The N_{O} defect in theta-aluminum(III) oxide (charge 0, spin 1/2, on the O site with 3 Al at a mean 1.79 Å, about Cs symmetry) was studied in PBEsol on HSE06 geometries, where its net spin on all the Al atoms equals 0.01 electrons, its net spin on all the N atoms equals 0.78 electrons and its net spin on all the O atoms equals 0.21 electrons.